According to SevenNet-0 (machine-learned potential), Ba2AuGaO4 (P4/mmm) has a bulk modulus of 82 GPa.
According to PW91, Heusler Co2FeGe (Fm-3m) has a mean Fermi velocity of 2.720 10⁵ m/s and a largest spin moment on one atom of 2.838 μB.
According to PBE, a 2D form of SnSe2 has an ionization energy of 5.65 eV.
According to LDA, CsCl-type CoSi has a density of states within about 0.2 eV of the Fermi level of 0.980 states/eV per atom, a mean Fermi velocity of 2.666 10⁵ m/s, a spin polarisation near the Fermi level of -37.81 % and a largest spin moment on one atom of 0.286 μB.
According to r²SCAN, FeCoPdNi (Pmmm) (+3% (100) biaxial strain) has a density of states within about 0.2 eV of the Fermi level of 0.470 states/eV per atom, a mean Fermi velocity of 4.959 10⁵ m/s, a spin polarisation near the Fermi level of -43.92 % and a largest spin moment on one atom of 3.129 μB.
According to MACE-MPA-0 (machine-learned potential), Na4RuIrO6 (C2) (at 2 GPa) has a volume of 11.5 Å³ per atom.
At the HSE06@PBE level, SnGa2O4 (Ama2) (+6.75% shear deformation between [001] and [100]) shows a computed band gap of 4.04 eV.
At the SevenNet-l3i5+D3(BJ) (machine-learned potential) level, Ga4As3Sb (Cm) shows a volume of 24.2 Å³ per atom.
According to rev-vdW-DF2, Pb3GeO4 (Cm) has a volume of 18.0 Å³ per atom.
According to r²SCAN, Pb3Ti2SnO9 (Cm) has a formation energy of -2.25 eV per atom.
According to non-SCC DFTB (tight binding), 4H-SiC (P6_3mc) (relaxed from P63mc polymorph 2) has an energy relative to the Imm2 structure of -590.5 meV/atom.
At the PBEsol level, HfZrO4 (P-4m2) (+2% biaxial strain in the (001) plane) shows a volume of 11.3 Å³ per atom.